Computed values

Within CCSD(T)//ωB97X-D3(BJ), the gas-phase dissociative electron attachment e⁻ + CrO2H(OiPr) → CrO2H⁻ + OiPr (remark: not checked against measurements; some of this molecule's thresholds have a large triples correction) is found to have an E_th (thermochemical, 0 K) of 1.31 eV.
Within PBE0-D3(BJ)//ωB97X-D3(BJ), the gas-phase dissociative ionization e⁻ + MnCp(C2Me2)(CO) → MnCp(CO) + MeC≡CMe⁺ + 2 e⁻ (C2Me2: 2-butyne) (remark: not checked against measurements; a ground state's spin is unsure) is found to have an E_th (thermochemical, 0 K) of 10.14 eV.
Within CCSD(T)//ωB97X-D3(BJ), the gas-phase dissociative ionization e⁻ + MoEtCl4 → MoEtCl3⁺ (rearranged) + Cl + 2 e⁻ (remark: not checked against measurements; some of this molecule's thresholds have a large triples correction) is found to have an E_th (thermochemical, 0 K) of 10.34 eV.
dissociative electron attachment to gas-phase CoBr(CO)₃ producing CoBr(CO)₂⁻ and CO was studied in CCSD(T)//ωB97X-D3(BJ) (remark: not checked against measurements; some of this molecule's thresholds have a large triples correction; a ground state's spin is unsure), where its E_th (thermochemical, 0 K) equals -1.01 eV.
the gas-phase ion-pair formation e⁻ + V(tBu)Cl3 → V(tBu)Cl2⁺ + Cl⁻ + e⁻ was studied in PBE0-D3(BJ)//ωB97X-D3(BJ) (remark: not checked against measurements), where its E_th (thermochemical, 0 K) equals 7.70 eV.
Within ωB97M-V//ωB97X-D3(BJ), the gas-phase dissociative ionization e⁻ + Ti(CH2tBu)Cl3 → TiCl3⁺ + CH2tBu + 2 e⁻ (remark: not checked against measurements) is found to have an E_th (thermochemical, 0 K) of 11.21 eV.
Within CCSD(T)//ωB97X-D3(BJ), the gas-phase dissociative electron attachment e⁻ + TeH(OtBu) → Te(OtBu) + H⁻ (remark: not checked against measurements) is found to have an E_th (thermochemical, 0 K) of 1.89 eV.
the gas-phase dissociative ionization e⁻ + Hf(NMe2)(OH)3 → Hf(OH)3⁺ + NMe2 + 2 e⁻ was studied in CCSD(T)//ωB97X-D3(BJ) (remark: not checked against measurements), where its E_th (thermochemical, 0 K) equals 10.43 eV.
Within B2GP-PLYP-D3(BJ)//ωB97X-D3(BJ), the gas-phase dissociative ionization e⁻ + AlMe(SMe) → AlMe + SMe⁺ (rearranged) + 2 e⁻ (remark: not checked against measurements) is found to have an E_th (thermochemical, 0 K) of 10.26 eV.
Within PBE0-D3(BJ)//ωB97X-D3(BJ), the gas-phase dissociative ionization e⁻ + FeCpEt(CO)2 → FeCp(CO)2 + C2H5⁺ + 2 e⁻ (remark: not checked against measurements) is found to have an E_th (thermochemical, 0 K) of 9.69 eV.
the gas-phase dissociative ionization e⁻ + Se(NH2)(OtBu) → Se(NH2) + OtBu⁺ (rearranged) + 2 e⁻ was studied in CCSD(T)//ωB97X-D3(BJ) (remark: not checked against measurements), where its E_th (thermochemical, 0 K) equals 8.33 eV.
the gas-phase dissociative electron attachment e⁻ + AlCl3(PMe3) → AlCl2(PMe3) + Cl⁻ was studied in CCSD(T)//ωB97X-D3(BJ) (remark: not checked against measurements), where its E_th (thermochemical, 0 K) equals 1.78 eV.
the gas-phase dissociative electron attachment e⁻ + Ge(OH)(OtBu) → Ge(OH) + OtBu⁻ was studied in CCSD(T)//ωB97X-D3(BJ) (remark: not checked against measurements), where its E_th (thermochemical, 0 K) equals 2.26 eV.
the gas-phase ion-pair formation e⁻ + Co(C2Me2)(CO)2(NO) → Co(CO)2(NO)⁻ + MeC≡CMe⁺ + e⁻ (C2Me2: 2-butyne) was studied in ωB97M-V//ωB97X-D3(BJ) (remark: not checked against measurements; spin-contaminated), where its E_th (thermochemical, 0 K) equals 8.49 eV.
Within PBE0-D3(BJ)//ωB97X-D3(BJ), the gas-phase ion-pair formation e⁻ + SnMe(NMe2)3 → SnMe(NMe2)2⁻ + NMe2⁺ (rearranged) + e⁻ (remark: not checked against measurements) is found to have an E_th (thermochemical, 0 K) of 6.39 eV.
the gas-phase dissociative electron attachment e⁻ + Y(allyl)3 → Y(allyl)2⁻ + allyl was studied in PBE0-D3(BJ)//ωB97X-D3(BJ) (remark: not checked against measurements; a ground state's spin is unsure), where its E_th (thermochemical, 0 K) equals 2.40 eV.
Within r²SCAN-D4//ωB97X-D3(BJ), the gas-phase dissociative ionization e⁻ + Ti(OMe)4(AsH3) → Ti(OMe)4⁺ + AsH3 + 2 e⁻ (remark: not checked against measurements) is found to have an E_th (thermochemical, 0 K) of 8.66 eV.
Within B2GP-PLYP-D3(BJ)//ωB97X-D3(BJ), the gas-phase dissociative electron attachment e⁻ + MgPhCl → MgPh + Cl⁻ (remark: not checked against measurements) is found to have an E_th (thermochemical, 0 K) of 1.25 eV.
the gas-phase dissociative electron attachment e⁻ + VCp(OH) → V(OH) + Cp⁻ was studied in B2GP-PLYP-D3(BJ)//ωB97X-D3(BJ) (remark: not checked against measurements), where its E_th (thermochemical, 0 K) equals 2.85 eV.
the production of NiPr₂⁻ plus TeCl by dissociative attachment of a free electron to vapor-phase TeCl(NiPr₂) was studied in PBE0-D3(BJ)//ωB97X-D3(BJ) (remark: not checked against measurements), where its E_th (thermochemical, 0 K) equals 1.32 eV.
the gas-phase ion-pair formation e⁻ + HfBr(NMe2)3 → HfBr(NMe2)2⁻ + NMe2⁺ (rearranged) + e⁻ was studied in PBE0-D3(BJ)//ωB97X-D3(BJ) (remark: not checked against measurements), where its E_th (thermochemical, 0 K) equals 9.58 eV.
Within ωB97M-V//ωB97X-D3(BJ), the gas-phase dissociative electron attachment e⁻ + PMe2(SiMe3) → PMe2⁻ + SiMe3 (remark: not checked against measurements) is found to have an E_th (thermochemical, 0 K) of 2.53 eV.
the gas-phase dissociative ionization e⁻ + MoCl4(thf)2 → MoCl4(thf) + THF⁺ + 2 e⁻ (thf: tetrahydrofuran) was studied in PBE0-D3(BJ)//ωB97X-D3(BJ) (remark: not checked against measurements), where its E_th (thermochemical, 0 K) equals 9.77 eV.
Within B2GP-PLYP-D3(BJ)//ωB97X-D3(BJ), the gas-phase dissociative ionization e⁻ + SeMe(NHtBu) → Se(NHtBu) + CH3⁺ + 2 e⁻ (remark: not checked against measurements) is found to have an E_th (thermochemical, 0 K) of 11.95 eV.
the gas-phase dissociative electron attachment e⁻ + BCl2(dmp) → BCl(dmp)⁻ (as loosely held pieces) + Cl (dmp: 3-dimethylaminopropyl) was studied in CCSD(T)//ωB97X-D3(BJ) (remark: not checked against measurements), where its E_th (thermochemical, 0 K) equals 5.35 eV.
Within ωB97M-V//ωB97X-D3(BJ), the gas-phase dissociative ionization e⁻ + TeMe(OSiMe3) → TeMe + OSiMe3⁺ (rearranged) + 2 e⁻ (remark: not checked against measurements) is found to have an E_th (thermochemical, 0 K) of 8.67 eV.
the gas-phase dissociative ionization e⁻ + Ti(CH2tBu)Cl3 → Ti(CH2tBu)Cl2⁺ (rearranged) + Cl + 2 e⁻ was studied in r²SCAN-D4//ωB97X-D3(BJ) (remark: not checked against measurements), where its E_th (thermochemical, 0 K) equals 11.20 eV.
Within CCSD(T)//ωB97X-D3(BJ), the gas-phase dissociative ionization e⁻ + InCl2(NMe3) → InCl(NMe3) + Cl⁺ + 2 e⁻ (remark: not checked against measurements) is found to have an E_th (thermochemical, 0 K) of 15.26 eV.
the gas-phase dissociative ionization e⁻ + CoCp(C4H6) → Co(C4H6)⁺ + Cp + 2 e⁻ (ligand: butadiene) was studied in PBE0-D3(BJ)//ωB97X-D3(BJ) (remark: not checked against measurements), where its E_th (thermochemical, 0 K) equals 10.06 eV.
the gas-phase dissociative electron attachment e⁻ + LaCp2(SiH3) → LaCp2⁻ + SiH3 was studied in r²SCAN-D4//ωB97X-D3(BJ) (remark: not checked against measurements; a ground state's spin is unsure), where its E_th (thermochemical, 0 K) equals 1.86 eV.
Within PBE0-D3(BJ)//ωB97X-D3(BJ), the gas-phase dissociative ionization e⁻ + V(vinyl)4 → V(vinyl)3⁺ (rearranged) + C2H3 + 2 e⁻ (remark: not checked against measurements) is found to have an E_th (thermochemical, 0 K) of 8.65 eV.
the gas-phase dissociative ionization e⁻ + P(NH2)(NHtBu)2 → P(NH2)(NHtBu) + NHtBu⁺ (rearranged) + 2 e⁻ was studied in PBE0-D3(BJ)//ωB97X-D3(BJ) (remark: not checked against measurements), where its E_th (thermochemical, 0 K) equals 8.03 eV.